Simulation summary

[HSE06, as a correction to r²SCAN+rVV10] NaAlO2 in Pna21, (100) surface (remark: about 0.5 eV less on a face of like energy): HSE06 ionisation potential (IP) = 7.17 eV, E_vac − E_CBM (HSE06, most stable face) = 1.43 eV
[HSE06, as a correction to r²SCAN+rVV10] tetragonal Hg3CdS4(001) slab in No. 121: HSE06 ionisation potential (IP) = 6.00 eV, E_vac − EC (HSE06) = 5.18 eV
[HSE06, with the vacuum from r²SCAN+rVV10] monoclinic AgBiMo2O8(110) slab in No. 12: HSE06 ionisation potential (IP) = 7.15 eV, E_vac − E_CBM (HSE06, most stable face) = 4.06 eV
[HSE06, as a correction to r²SCAN+rVV10] Ag2MgGeO4 in I-4, (100) surface: HSE06 ionisation potential (IP) = 7.53 eV, E_vac − EC (HSE06) = 5.55 eV
[HSE06, as a correction to r²SCAN+rVV10] CrVO4-type InPO4(112) slab: HSE06 ionisation potential (IP) = 9.21 eV, E_vac − EC (HSE06) = 4.68 eV
[HSE06, as a correction to r²SCAN+rVV10] aluminate sodalite Cd4Al6O12Te(100) slab (remark: a learned potential puts a cut that couldn't be used 0.65 J/m² lower): HSE06 ionisation potential (IP) = 8.28 eV, E_vac − EC (HSE06) = 4.36 eV
[HSE06, as a correction to r²SCAN+rVV10] orthorhombic Li2SiO3(100) slab in No. 36: HSE06 ionisation potential (IP) = 7.01 eV, E_vac − E_CBM (HSE06, most stable face) = -0.21 eV
[HSE06, as a correction to r²SCAN+rVV10] orthorhombic K2SnTe3(001) slab in No. 64 (remark: about 0.4 eV less on a face of like energy): HSE06 ionisation potential (IP) = 5.74 eV, E_vac − EC (HSE06) = 4.10 eV
[HSE06, as a correction to r²SCAN+rVV10] ZnAlPSe in R3m, (01-18) surface: HSE06 ionisation potential (IP) = 6.26 eV, E_vac − E_CBM (HSE06, most stable face) = 3.40 eV
[HSE06, as a correction to r²SCAN+rVV10] zincblende MgTe(110) slab, atoms: as cut: HSE06 ionisation potential (IP) = 5.50 eV, E_vac − EC (HSE06) = 2.17 eV
[HSE06, as a correction to r²SCAN+rVV10] rhombohedral La6WO12(0001) slab in No. 148: HSE06 ionisation potential (IP) = 6.40 eV, E_vac − EC (HSE06) = 1.84 eV
[HSE06, as a correction to r²SCAN] tetragonal Ba3Lu2O6(001) slab in No. 139: HSE06 ionisation potential (IP) = 5.17 eV, E_vac − EC (HSE06) = 1.30 eV